1. Na2AcLuTe4 (P2/m, monoclinic): rMS-RPBEl (remark: doubtful) conduction-band effective mass 0.46 m₀
2. Ga7P4As3 (R3m): r2SCAN meta-GGA (remark: doubtful) conduction-band effective mass 0.16 m₀
3. B2CSe (I-42d, tetragonal): r2SCAN meta-GGA conduction-band effective mass 0.33 m₀
4. BaAg2SiS3Se (P1, triclinic): DFT (PBEsol) conduction-band effective mass 0.24 m₀
5. Cs2GeF4Br2 (I4/mmm, tetragonal): HSE12s conduction-band effective mass 0.56 m₀
6. Mg2BN2Cl (C2/c): SCAN+rVV10 conduction-band effective mass 0.40 m₀
7. Hf2SiS6 (P-31m, trigonal): rev-vdW-DF2 (remark: doubtful: the gap is so narrow that the bands may be inverted) conduction-band effective mass 0.39 m₀
8. Rb2HgSe (Fm-3m, cubic): DFT (PBEsol) conduction-band effective mass 0.34 m₀